First-principles data

r2SCAN with HSE06 band edges gives V_O in cubic yttrium oxide (remark: further charges may be stable) a (+/2+) charge transition level above the VBM of 2.97 eV, a (+/2+) charge transition level below the CBM of 2.68 eV, a (0/+) charge transition level above the VBM of 4.19 eV, a (0/+) charge transition level below the CBM of 1.46 eV, a (-/0) charge transition level above the VBM of 5.29 eV and a (-/0) charge transition level below the CBM of 0.36 eV.
r2SCAN meta-GGA gives LaMgPt (Pnma) a main component V_zz of the EFG tensor at Pt of -23.7 ×10²¹ V/m² and an EFG asymmetry parameter η at the Pt site of 0.88.
r2SCAN meta-GGA gives CaPt4Si2 (P42/mnm) a main component V_zz of the EFG tensor at Pt of -8.99 ×10²¹ V/m² and an EFG asymmetry parameter η at the Pt site of 0.34.
r2SCAN meta-GGA predicts that NaLi₂HgF₈ (P2/m) has an energy above the convex hull of 63 meV per atom, a cohesion energy of 2.93 eV per atom, a ρ_calc of 4.33 g/cm3 and a formation energy E_f calculated with spin–orbit coupling (SOC) of -1.965 eV per atom.
r2SCAN+rVV10 gives SrAu2SiSe4 (I222) a main component V_zz of the EFG tensor at Au of -39.5 ×10²¹ V/m² and an EFG asymmetry parameter η at the Au site of 0.01.
r2SCAN+SOC predicts that iron diantimonide (I4/mcm) has a Fe orbital magnetic moment (spin quantization axis along c) of 0.088 Bohr magnetons, a Sb orbital magnetic moment (spin quantization axis along c) of 0.011 Bohr magnetons, an iron orbital moment m_orb for S ∥ a of 0.089 Bohr magnetons and an antimony orbital moment m_orb for S ∥ a of 0.012 Bohr magnetons.
r2SCAN+rVV10 predicts that KHgSnBr5 (C2/c) has an absolute value of the nuclear quadrupole coupling constant of mercury of 91.9 MHz and a maximum mercury nuclear quadrupole resonance (NQR) frequency of 47.5 MHz.
r2SCAN meta-GGA predicts that NbPd₆Au (P4/mmm) has a main component V_zz of the EFG tensor at Au of 4.09 ×10²¹ V/m² and an EFG asymmetry parameter η at the Au site of 0.00.